[DFT-r2SCAN] Ti at the (11-23)[1-100] symmetric tilt grain boundary in hcp Ru, most stable site, one solute atom per 0.83 nm²: shortest Ti-Ru distance from the solute = 2.66 angstrom, Ti solute charge from Bader analysis = 1.47 e, site volume of the Ti solute from Voronoi tessellation = 15.7 Å³